At the ωB97M-V/SMD//B3LYP-D4 with 12 explicit outer waters and a learned potential's vibrations level, the aqueous conversion of [MoOF2(OH)2]⁻ (trigonal bipyramidal, doublet) to [MoOF2(OH)2(H2O)]⁻ (octahedral, doublet) (balanced by liquid water) (remark: not checked against measurements; unsure by about 10 kJ/mol) shows a standard Gibbs energy change at 25 °C of 1.0 kJ/mol.

At the ωB97M-V/SMD//B3LYP-D4 with no outer waters level, the aqueous conversion of [Mg(HPO4)(H2O)5] (octahedral, singlet, ligand bound by 1 phosphoryl O, protonated at phosphoryl O) to [Mg(HPO4)(H2O)4] (octahedral, singlet, ligand bound by 2 phosphoryl O, protonated at phosphoryl O) (balanced by liquid water; ligand, in any protonation state: phosphate) (remark: not checked against measurements) shows a standard Gibbs energy change at 25 °C of 8.1 kJ/mol.

At the ωB97M-V/SMD//B3LYP-D4 with 12 explicit outer waters and a learned potential's vibrations level, the aqueous conversion of [VO(O2)(OH)(H2O)2] (trigonal prismatic, singlet, ligand bound by 2 O) to [VO(O2)(OH)(H2O)3] (pentagonal bipyramidal, singlet, ligand bound by 2 O) (balanced by liquid water; ligand, in any protonation state: peroxide) (remark: not checked against measurements; unsure by about 10 kJ/mol) shows a standard Gibbs energy change at 25 °C of 22.0 kJ/mol.

At the ωB97M-V/SMD//B3LYP-D4 with 12 explicit outer waters and a learned potential's vibrations level, the aqueous conversion of [La(NH3)(OH)(H2O)7]²⁺ (capped square antiprismatic, singlet) to [La(NH3)(OH)(H2O)6]²⁺ (square antiprismatic, singlet) (balanced by liquid water) (remark: not checked against measurements; unsure by about 10 kJ/mol) shows a standard Gibbs energy change at 25 °C of 2.0 kJ/mol.

According to LC-ωPBE-D3(BJ)/SMD//B3LYP-D4 with no outer waters, the formation of trigonal bipyramidal [NbOF2(OH)(H2O)] (singlet) from distorted octahedral [NbOF2(OH)(H2O)2] (singlet) in water (balanced by liquid water) (remark: not checked against measurements) has a standard Gibbs energy change at 25 °C of 12.4 kJ/mol.

According to LC-ωPBE-D3(BJ)/SMD//B3LYP-D4 with no outer waters, the aqueous conversion of [Cu(C2H3O2)2]⁻ (linear, singlet, ligand bound by 2 carboxyl O) to [Cu(C2H3O2)2(H2O)]⁻ (T-shaped, singlet, ligand bound by 2 carboxyl O) (balanced by liquid water; ligand, in any protonation state: acetate) (remark: not checked against measurements) has a standard Gibbs energy change at 25 °C of 26.6 kJ/mol.

According to ωB97M-V/SMD//B3LYP-D4 with no outer waters, the aqueous conversion of [Ti(C7H4O3)(OH)2(H2O)2] (distorted octahedral, singlet, ligand bound by 1 carboxyl O and 1 phenolic O) to [Ti(C7H4O3)(OH)2(H2O)] (trigonal bipyramidal, singlet, ligand bound by 1 carboxyl O and 1 phenolic O) (balanced by liquid water; ligand, in any protonation state: salicylate) (remark: not checked against measurements) has a standard Gibbs energy change at 25 °C of 1.9 kJ/mol.

At the ωB97M-V/SMD//B3LYP-D4 with no outer waters level, the aqueous conversion of [NbO(C6H4O2)(OH)2(H2O)]⁻ (distorted octahedral, singlet, ligand bound by 2 phenolic O) to [NbO(C6H4O2)(OH)2]⁻ (square pyramidal, singlet, ligand bound by 2 phenolic O) (balanced by liquid water; ligand, in any protonation state: catecholate) (remark: not checked against measurements) shows a standard Gibbs energy change at 25 °C of 1.6 kJ/mol.

According to LC-ωPBE-D3(BJ)/SMD//B3LYP-D4 with no outer waters, the aqueous conversion of [MgCl(OH)(H2O)4] (octahedral, singlet) to [MgCl(OH)(H2O)2] (tetrahedral, singlet) (balanced by liquid water) (remark: not checked against measurements) has a standard Gibbs energy change at 25 °C of -2.7 kJ/mol.

At the LC-ωPBE-D3(BJ)/SMD//B3LYP-D4 with no outer waters level, the aqueous conversion of [Mn(NH3)3(OH)(H2O)]⁺ (trigonal bipyramidal, sextet) to [Mn(NH3)3(OH)]⁺ (tetrahedral, sextet) (balanced by liquid water) (remark: not checked against measurements) shows a standard Gibbs energy change at 25 °C of -7.0 kJ/mol.

At the r2SCAN-D4/SMD//B3LYP-D4 with no outer waters level, the aqueous conversion of [Pt(SO4)(H2O)3] (square planar, singlet, ligand bound by 1 sulfuryl O) to [Pt(SO4)(H2O)2] (square planar, singlet, ligand bound by 2 sulfuryl O) (balanced by liquid water; ligand, in any protonation state: sulfate) (remark: not checked against measurements) shows a standard Gibbs energy change at 25 °C of 10.3 kJ/mol.

According to r2SCAN-D4/SMD//B3LYP-D4 with no outer waters, the aqueous conversion of [Ga(C2H7O7P2)(H2O)4]²⁺ (octahedral, singlet, ligand bound by 2 phosphoryl O, protonated at alcohol O and phosphoryl O ×3) to [Ga(C2H7O7P2)(H2O)5]²⁺ (octahedral, singlet, ligand bound by 1 phosphoryl O, protonated at alcohol O and phosphoryl O ×3) (balanced by liquid water; ligand, in any protonation state: 1-hydroxyethane-1,1-diphosphonate) (remark: not checked against measurements) has a standard Gibbs energy change at 25 °C of 4.4 kJ/mol.

At the ωB97M-V/SMD//B3LYP-D4 with no outer waters level, the aqueous conversion of [Co(CH2N5)(OH)(H2O)3] (trigonal bipyramidal, quartet, ligand bound by 1 ring N) to [Co(CH2N5)(OH)(H2O)4] (octahedral, quartet, ligand bound by 1 ring N) (balanced by liquid water; ligand, in any protonation state: 5-aminotetrazolate) (remark: not checked against measurements) shows a standard Gibbs energy change at 25 °C of 3.9 kJ/mol.

At the PBE0-D3(BJ)/SMD//B3LYP-D4 with no outer waters level, the aqueous conversion of [Sn(OH)2(H2O)] (distorted trigonal pyramidal, singlet) to [Sn(OH)2] (bent, singlet) (balanced by liquid water) (remark: not checked against measurements) shows a standard Gibbs energy change at 25 °C of 10.9 kJ/mol.

According to ωB97M-V/SMD//B3LYP-D4 with no outer waters, the aqueous conversion of [Hf(HPO4)(H2O)6]²⁺ (dodecahedral, singlet, ligand bound by 2 phosphoryl O, protonated at phosphoryl O) to [Hf(HPO4)(H2O)7]²⁺ (tricapped trigonal prismatic, singlet, ligand bound by 2 phosphoryl O, protonated at phosphoryl O) (balanced by liquid water; ligand, in any protonation state: phosphate) (remark: not checked against measurements) has a standard Gibbs energy change at 25 °C of 28.8 kJ/mol.

According to ωB97M-V/SMD//B3LYP-D4 with no outer waters, the aqueous conversion of [Ge(HO2)2(OH)4]²⁻ (octahedral, singlet, ligand bound by 2 O, protonated at O ×2) to [GeO(HO2)2(OH)2]²⁻ (trigonal bipyramidal, singlet, ligand bound by 2 O, protonated at O ×2) (balanced by liquid water; ligand, in any protonation state: peroxide) (remark: not checked against measurements) has a standard Gibbs energy change at 25 °C of 23.6 kJ/mol.

According to ωB97M-V/SMD//B3LYP-D4 with 12 explicit outer waters and a learned potential's vibrations, the aqueous conversion of [LaF3(H2O)5] (square antiprismatic, singlet) to [LaF3(H2O)5] (dodecahedral, singlet) (remark: not checked against measurements; unsure by about 10 kJ/mol) has a standard Gibbs energy change at 25 °C of 8.0 kJ/mol.

According to LC-ωPBE-D3(BJ)/SMD//B3LYP-D4 with no outer waters, the aqueous conversion of [VO(C6H5O2)(OH)2] (tetrahedral, singlet, ligand bound by 1 phenolic O, protonated at phenolic O) to [VO(C6H4O2)(OH)(H2O)2] (octahedral, singlet, ligand bound by 2 phenolic O) (balanced by liquid water; ligand, in any protonation state: catecholate) (remark: not checked against measurements) has a standard Gibbs energy change at 25 °C of 33.0 kJ/mol.

At the LC-ωPBE-D3(BJ)/SMD//B3LYP-D4 with no outer waters level, the aqueous conversion of [Ru(C6H5O7)(H2O)3] (octahedral, doublet, ligand bound by 1 alcohol O and 2 carboxyl O, protonated at carboxyl O) to [Ru(C6H6O7)(OH)(H2O)3] (octahedral, doublet, ligand bound by 1 alcohol O and 1 carboxyl O, protonated at carboxyl O ×2) (balanced by liquid water; ligand, in any protonation state: citrate) (remark: not checked against measurements) shows a standard Gibbs energy change at 25 °C of 30.1 kJ/mol.

At the LC-ωPBE-D3(BJ)/SMD//B3LYP-D4 with no outer waters level, the aqueous conversion of [Cu(C3H2O4)2(H2O)]³⁻ (T-shaped, singlet, ligand bound by 2 carboxyl O) to [Cu(C3H2O4)2(H2O)]³⁻ (tetrahedral, singlet, ligand bound by 3 carboxyl O) (ligand, in any protonation state: malonate) (remark: not checked against measurements) shows a standard Gibbs energy change at 25 °C of 3.4 kJ/mol.

At the r2SCAN-D4/SMD//B3LYP-D4 with no outer waters level, the aqueous conversion of [Co(NH2OH)2(H2O)4]²⁺ (octahedral, quartet, ligand bound by 1 O on N and 1 amine N, protonated at O on N and amine N) to [Co(NH2OH)2(H2O)3]²⁺ (trigonal bipyramidal, quartet, ligand bound by 2 O on N, protonated at amine N ×2) (balanced by liquid water; ligand, in any protonation state: hydroxylamine) (remark: not checked against measurements) shows a standard Gibbs energy change at 25 °C of 16.0 kJ/mol.

According to ωB97M-V/SMD//B3LYP-D4 with no outer waters, the aqueous conversion of [In(C3H2O4)(H2O)4]⁺ (octahedral, singlet, ligand bound by 2 carboxyl O) to [In(C3H3O4)(OH)(H2O)4]⁺ (octahedral, singlet, ligand bound by 1 carboxyl O, protonated at carboxyl O) (balanced by liquid water; ligand, in any protonation state: malonate) (remark: not checked against measurements) has a standard Gibbs energy change at 25 °C of 15.3 kJ/mol.

According to LC-ωPBE-D3(BJ)/SMD//B3LYP-D4 with no outer waters, the aqueous conversion of [Y(C2H3O2)(H2O)6]²⁺ (dodecahedral, singlet, ligand bound by 2 carboxyl O) to [Y(C2H3O2)(H2O)7]²⁺ (square antiprismatic, singlet, ligand bound by 1 carboxyl O) (balanced by liquid water; ligand, in any protonation state: acetate) (remark: not checked against measurements) has a standard Gibbs energy change at 25 °C of 7.9 kJ/mol.

According to PBE0-D3(BJ)/SMD//B3LYP-D4 with no outer waters, the aqueous conversion of [MoO2(C4H4O6)(OH)(H2O)]⁻ (distorted octahedral, singlet, ligand bound by 1 alcohol O and 1 carboxyl O, protonated at alcohol O and carboxyl O) to [MoO2(C4H4O6)(OH)]⁻ (octahedral, singlet, ligand bound by 1 alcohol O and 2 carboxyl O, protonated at alcohol O and carboxyl O) (balanced by liquid water; ligand, in any protonation state: L-tartrate) (remark: not checked against measurements) has a standard Gibbs energy change at 25 °C of -3.3 kJ/mol.

At the PBE0-D3(BJ)/SMD//B3LYP-D4 with no outer waters level, the aqueous conversion of [TaO(C6H4O2)(OH)2(H2O)]⁻ (distorted octahedral, singlet, ligand bound by 2 phenolic O) to [Ta(C6H4O2)(OH)4]⁻ (octahedral, singlet, ligand bound by 2 phenolic O) (balanced by liquid water; ligand, in any protonation state: catecholate) (remark: not checked against measurements) shows a standard Gibbs energy change at 25 °C of -1.3 kJ/mol.

At the LC-ωPBE-D3(BJ)/SMD//B3LYP-D4 with no outer waters level, the aqueous conversion of [Cu(C2H3N)(H2O)5]²⁺ (octahedral, doublet, ligand bound by 1 N) to [Cu(C2H3N)(H2O)4]²⁺ (square pyramidal, doublet, ligand bound by 1 N) (balanced by liquid water; ligand, in any protonation state: acetonitrile) (remark: not checked against measurements) shows a standard Gibbs energy change at 25 °C of 0.1 kJ/mol.

According to ωB97M-V/SMD//B3LYP-D4 with 12 explicit outer waters and a learned potential's vibrations, the aqueous conversion of HP2O7³⁻ (singlet, protonated at phosphoryl O) to HP2O7³⁻ (singlet, closed by a hydrogen bond from an acidic OH to another of its oxygens, protonated at phosphoryl O) (ligand, in any protonation state: pyrophosphate) (remark: not checked against measurements; unsure by about 10 kJ/mol) has a standard Gibbs energy change at 25 °C of 7.0 kJ/mol.

At the LC-ωPBE-D3(BJ)/SMD//B3LYP-D4 with no outer waters level, the aqueous conversion of [RuF(OH)2(H2O)3]⁺ (octahedral, triplet) to [RuF(OH)2(H2O)3]⁺ (octahedral, singlet) (remark: not checked against measurements) shows a standard Gibbs energy change at 25 °C of 26.0 kJ/mol.

According to ωB97M-V/SMD//B3LYP-D4 with 12 explicit outer waters and a learned potential's vibrations, the aqueous conversion of [TaF2(OH)4]⁻ (octahedral, singlet) to [TaOF2(OH)2(H2O)]⁻ (octahedral, singlet) (balanced by liquid water) (remark: not checked against measurements; unsure by about 10 kJ/mol) has a standard Gibbs energy change at 25 °C of 8.0 kJ/mol.

At the ωB97M-V/SMD//B3LYP-D4 with no outer waters level, the aqueous conversion of [Zn(C3H3O4)(H2O)5]⁺ (octahedral, singlet, ligand bound by 1 carboxyl O, protonated at carboxyl O) to [Zn(C3H3O4)(H2O)3]⁺ (trigonal bipyramidal, singlet, ligand bound by 2 carboxyl O, protonated at carboxyl O) (balanced by liquid water; ligand, in any protonation state: malonate) (remark: not checked against measurements) shows a standard Gibbs energy change at 25 °C of 6.6 kJ/mol.

According to ωB97M-V/SMD//B3LYP-D4 with no outer waters, the aqueous conversion of [Ti(C5HF6O2)(OH)3(H2O)] (distorted octahedral, singlet, ligand bound by 2 carbonyl O) to [TiO(C5HF6O2)(OH)(H2O)] (square pyramidal, singlet, ligand bound by 2 carbonyl O) (balanced by liquid water; ligand, in any protonation state: hexafluoroacetylacetonate) (remark: not checked against measurements) has a standard Gibbs energy change at 25 °C of 18.4 kJ/mol.

At the ωB97M-V/SMD//B3LYP-D4 with no outer waters level, the aqueous conversion of [Mg(C2H6O7P2)(H2O)4] (octahedral, singlet, ligand bound by 2 phosphoryl O, protonated at alcohol O and phosphoryl O ×2) to [Mg(C2H6O7P2)(H2O)3] (octahedral, singlet, ligand bound by 1 alcohol OH and 2 phosphoryl O, protonated at coordinated alcohol O and phosphoryl O ×2) (balanced by liquid water; ligand, in any protonation state: 1-hydroxyethane-1,1-diphosphonate) (remark: not checked against measurements) shows a standard Gibbs energy change at 25 °C of 5.9 kJ/mol.